Simulation summary

Boltzmann equation in the hybrid HSE06 predicts that tetragonal AgAlSiTe$_{4}$ (I$\bar{4}$) has a ratio of coherences' conductivity κ$_{C}$ to total lattice thermal conductivity at 300 K (Boltzmann equation, HSE06) of 2.19 %, a κ$_{L}$,max/κ$_{L}$,min at 300 K (HSE06, BTE) of 1.08, a phonon thermal conductivity κ$_{ph}$ in the direction where it is lowest, from the Boltzmann equation with HSE06 at 300 K of 2.24 W m⁻¹ K⁻¹, a mode-averaged phonon linewidth normalized by frequency at 300 K with the HSE06 hybrid functional of 1.6 % and a direction-averaged lattice thermal conductivity κ$_{lat}$ at 300 K from the HSE06 phonon BTE of 2.30 W m⁻¹ K⁻¹.
r2SCAN+rVV10 predicts that hexagonal As$_{3}$Ca$_{2}$CuMg$_{2}$ (P6$_{3}$/mmc) has a D$_{calc}$ of 4.00 g/cc, an energy above the lowest-energy combination of other phases of 10 meV per atom and a cohesive energy (E$_{coh}$) of 3.73 eV per atom.
Boltzmann equation in the hybrid HSE06 predicts that tetragonal BeGe$_{2}$Sb$_{4}$Zn (I$\bar{4}$2m) has a ratio of coherences' conductivity κ$_{C}$ to total lattice thermal conductivity at 300 K (Boltzmann equation, HSE06) of 0.00 % and a mean relative phonon linewidth at 300 K (BTE, HSE06) of 0.50 %.
r²SCAN gives CuMnTiS4 (Imma) an absorption length at 30.4 nm (TDDFT) of 33.2 nm, an absorption length at 58.4 nm (TDDFT) of 11.9 nm, a TD-DFT reflectivity R at λ = 30.4 nm of 0.18 % and a TD-DFT reflectivity R at λ = 58.4 nm of 15.6 %.